Calculated properties

[DFT-r2SCAN] rutile (titanium dioxide), strontium on the titanium site (SrTi): off-centre displacement of the Sr atom at charge 0 = 0.59 Å